Calculated properties

compound, case, functional, remark, zero-point energy contribution to the adsorption energy prior to reaction [eV], ZPE correction to the reaction energy (separated reactants → separated products) [eV]
"α-AlF3(01-12), six-coordinated site", "ligand transfer F* + Ga(NMe2)3 → NMe2* + GaF(NMe2)2, which hands NMe2 to a top Al atom (originally bonded to 6 F), 1.92 nm^2 surface supercell", r2SCAN+rVV10, -, 0.11, 0.05
amorphous AlOF, "ligand transfer F* + BBr3 → Br* + BFBr2, which hands Br to a top Al atom (originally bonded to 4 F and 2 O), 1.39 nm² cell", r2SCAN+rVV10, one site of one small amorphous model; the starting site has a lower form, 0.03, 0.01